First-principles data

Calculations on Mo2RuCo3 in R-3m with PBEsol+DMFT yield a largest paramagnetic-state d-shell local moment at long times of 0.485 μB, a maximum instantaneous local moment of a d shell of 1.819 μB and a mass enhancement m*/m of 1.562.
Calculations on Ga2Cu3Pt2 in No. 160 (in the Pt2Cu3Al2 lattice) with DFT-r2SCAN yield a density of states within about 0.2 eV of the Fermi energy of 0.374 states/eV per atom.
With PBEsol+DMFT, we obtain for VNbHf2N4 in No. 2 (P-1 configuration, 60% heteroatomic pairs) a largest paramagnetic-state d-shell local moment at long times of 0.330 μB, a maximum instantaneous local moment of a d shell of 1.781 μB and a mass enhancement m*/m of 1.419.
Calculations on NbPd2Al in P4/mmm with AM05 yield a cell volume per atom of 14.8 Å3/atom.
Calculations on BiLaNa2Se4 in No. 10 with PET-MAD-S 1.6 (machine-learned potential) yield a B_0 of 35 GPa.
With DFT-PBEsol, we obtain for Pd7Pt3Fe2 in No. 12 (in the Fe2Pt3Ni7 lattice) a density of states within about 0.4 eV of the Fermi energy of 0.914 states/eV per atom, a DOS spin polarization near E_F of -17.94 %, a Voigt–Reuss–Hill shear modulus of 157.8 GPa, a Hill-averaged Young's modulus of 430.6 GPa, a maximum local spin moment of 2.988 μB and a Poisson's ratio (Voigt–Reuss–Hill average) of 0.364.
With DFT-HSE06, we obtain for SnSiO4 in No. 216 a cell volume per atom of 22.1 Å3/atom.
With DFT-HSE06, we obtain for PbGe3Si14C2 in No. 6 a computed bandgap energy of 0.32 eV.